We ran DFT-r2SCAN on a Ga atom (with a share of the trapped electrons; neighbours O at 1.84, 1.90 and 1.91 Å; nearest metal Ga at 2.43 Å; 4.59 Å from the defect) at an O vacancy holding one H (charge -1; as H on metal; the missing O was bonded to 2 In and 1 Ga; nearest metals In at 1.6 Å, Ga at 2.4 Å, In at 2.4 Å, Ga at 2.8 Å and Zn at 3.1 Å) in amorphous In-Ga-Zn-O (In:Ga:Zn = 2:3:1) (remark: not checked against measurements; a learned potential made the glass; metals trap two of the electrons, and in HSE06 such forms are almost never as stable as charge +1; without the cell's charged background, about 0.2 eV higher per unit of positive charge; with the core hole its sign may differ) and found that its initial-state gallium 1s core-electron binding energy minus its mean value in the film without defects is -0.05 eV and its Ga 1s binding energy shift without final-state effects, relative to the same atom in the absence of the defect is -0.42 eV.

We ran DFT-r2SCAN on a Ga atom (neighbours O at 1.83, 1.85 and 1.87 Å; H at 1.63 Å; nearest metal Ga at 2.98 Å; 1.63 Å from the defect) at an O vacancy holding one H (charge +1; as H on metal; the missing O was bonded to 2 Ga and 1 Zn; nearest metals Ga at 1.8 Å, Zn at 1.9 Å, Ga at 2.8 Å, Ga at 3.2 Å and In at 3.5 Å) in amorphous In-Ga-Zn-O (In:Ga:Zn = 10:1:1) (remark: not checked against measurements; a learned potential made the glass; without the cell's charged background, about 0.2 eV higher per unit of positive charge; with the core hole its sign may differ) and found that its initial-state gallium 1s core-electron binding energy minus its mean value in the film without defects is 0.10 eV and its Ga 1s binding energy shift without final-state effects, relative to the same atom in the absence of the defect is 0.17 eV.

When a Ga atom (bonded to 5 O; 2.44 Å from the defect) at an O vacancy (charge +2; the missing O was bonded to 2 Ga and 2 Zn; nearest metals Ga at 1.9 Å, Zn at 2.4 Å, Ga at 2.4 Å, Zn at 2.5 Å and Zn at 3.6 Å) in amorphous In-Ga-Zn-O (In:Ga:Zn = 2:1:3) is calculated with DFT-r2SCAN (remark: not checked against measurements; a learned potential made the glass; includes a lasting rearrangement of the glass; without the cell's charged background, about 0.2 eV higher per unit of positive charge; with the core hole its sign may differ), the initial-state gallium 1s core-electron binding energy minus its mean value in the film without defects is 0.48 eV and the Ga 1s binding energy shift without final-state effects, relative to the same atom in the absence of the defect is 0.30 eV.

We ran DFT-r2SCAN on a Ga atom (bonded to 4 O; 3.72 Å from the defect) at interstitial H (charge -1; as H on metal; nearest metals Zn at 1.6 Å, Ga at 1.7 Å, Ga at 3.5 Å, In at 3.5 Å and In at 3.6 Å) in amorphous In-Ga-Zn-O (In:Ga:Zn = 1:1:2) (remark: not checked against measurements; a learned potential made the glass; usually not the lowest form at this charge; without the cell's charged background, about 0.2 eV higher per unit of positive charge; with the core hole its sign may differ) and found that its initial-state gallium 1s core-electron binding energy minus its mean value in the film without defects is -0.20 eV and its Ga 1s binding energy shift without final-state effects, relative to the same atom in the absence of the defect is -0.20 eV.

We ran DFT-r2SCAN on a Ga atom (bonded to 4 O; 2.34 Å from the defect) at interstitial H (charge -1; as a hydroxyl; nearest metals Ga at 2.3 Å, Ga at 2.4 Å, Ga at 2.6 Å, Zn at 2.7 Å and Ga at 3.1 Å) in amorphous gallium-zinc oxide (5:1 Ga:Zn) (remark: not checked against measurements; a learned potential made the glass; metals trap two of the electrons; without the cell's charged background, about 0.2 eV higher per unit of positive charge; with the core hole its sign may differ) and found that its initial-state gallium 1s core-electron binding energy minus its mean value in the film without defects is -0.16 eV and its Ga 1s binding energy shift without final-state effects, relative to the same atom in the absence of the defect is -0.06 eV.

We ran DFT-r2SCAN on a Ga atom (bonded to 4 O; 3.68 Å from the defect) at an O vacancy holding one H (charge +1; as H on metal; the missing O was bonded to 1 In and 2 Ga; nearest metals Ga at 2.1 Å, In at 2.5 Å, Ga at 2.6 Å, Ga at 3.2 Å and Ga at 3.4 Å) in amorphous In-Ga-Zn-O (In:Ga:Zn = 1:4:1) (remark: not checked against measurements; a learned potential made the glass; without the cell's charged background, about 0.2 eV higher per unit of positive charge; with the core hole its sign may differ) and found that its initial-state gallium 1s core-electron binding energy minus its mean value in the film without defects is 0.01 eV and its Ga 1s binding energy shift without final-state effects, relative to the same atom in the absence of the defect is 0.06 eV.

When a Ga atom (bonded to 4 O; 3.88 Å from the defect) at interstitial H (charge -1; as a hydroxyl; nearest metals Ga at 2.3 Å, Ga at 2.5 Å, In at 2.6 Å, Ga at 2.6 Å and In at 2.9 Å) in amorphous indium-gallium oxide (1:1 In:Ga) is calculated with DFT-r2SCAN (remark: not checked against measurements; a learned potential made the glass; metals trap two of the electrons, and in HSE06 such forms are almost never as stable as charge +1; includes a lasting rearrangement of the glass; without the cell's charged background, about 0.2 eV higher per unit of positive charge; with the core hole its sign may differ), the initial-state gallium 1s core-electron binding energy minus its mean value in the film without defects is 0.01 eV and the Ga 1s binding energy shift without final-state effects, relative to the same atom in the absence of the defect is -0.30 eV.

When a Ga atom (bonded to 4 O; 2.85 Å from the defect) at interstitial H (charge +1; as a hydroxyl; nearest metals Zn at 2.4 Å, Zn at 2.5 Å, In at 2.6 Å, Ga at 2.6 Å and Ga at 2.8 Å) in amorphous In-Ga-Zn-O (In:Ga:Zn = 4:1:1) is calculated with DFT-r2SCAN (remark: not checked against measurements; a learned potential made the glass; without the cell's charged background, about 0.2 eV higher per unit of positive charge; with the core hole its sign may differ), the initial-state gallium 1s core-electron binding energy minus its mean value in the film without defects is 0.14 eV and the Ga 1s binding energy shift without final-state effects, relative to the same atom in the absence of the defect is 0.11 eV.